First-principles data

| compound | space group | system | functional | remark | heat of formation [eV per atom] | observed |
|---|---|---|---|---|---|---|
| MoTi₃Si₄ | Pm | - | SCAN | doubtful: it includes the strain energy of another functional's geometry | -0.63 | - |
| L12 Rh₃Ti | - | - | MACE-MPA-0 (machine-learned potential) | - | -0.63 | - |
| 6H-SiC | - | starting from P63mc structure 2 | TPSS | doubtful: it includes the strain energy of another functional's geometry | -0.37 | formation enthalpy -65.2 kJ/mol (6H, 298 K) |
| PbGa | I-4m2 | - | PET-OMAD-S (machine-learned potential) | - | 0.18 | - |